{"formula": "FeMnNi3Pd3", "sg": "Pmm2", "case": "uniaxial [001] strain of +0.8%", "xc": "DFT (PBEsol)", "net magnetic moment [μB/atom]": 1.2}
{"formula": "Co2Na2Nb4O13", "sg": "C2/m", "xc": "r2SCAN meta-GGA", "net magnetic moment [μB/atom]": 0.3}
{"formula": "ordered MnGa0.5Al0.5", "sg": "Pmmm", "case": "magnetic ordering: ferromagnetic", "xc": "RPBE", "net magnetic moment [μB/atom]": 1.3}
{"formula": "B2Mg3O8V", "sg": "Pmc21", "xc": "PBE+U", "net magnetic moment [μB/atom]": 0.1}